First-principles data

| crystal | symmetry | system | method | remark | result |
|---|---|---|---|---|---|
| CeZn2Al2 | I4/mmm | (112) surface | RPBE | - | O adsorption energy (RPBE) -1.62 eV; energy of adsorption of CO (GGA-RPBE) -0.67 eV; ΔE_O* − ΔE_CO* from RPBE -0.95 eV |
| Ti2CSe | P6_3/mmc, hexagonal | (0001) facet | DFT (r2SCAN) | on (0001), next to Ti | Ea(H2* dissociation, r2SCAN) 0.16 eV; DFT-r2SCAN transition-state energy for bond cleavage in H2 -0.10 eV |
| aluminium antimonate | I4_1md, tetragonal | - | DFT (r2SCAN) | - | shear modulus G 131 GPa; Young's modulus E 328 GPa |
| KSnO(AsO4) | Pna2_1, orthorhombic | (100) facet | DFT (r2SCAN) | - | E_surf 1.01 J m⁻² |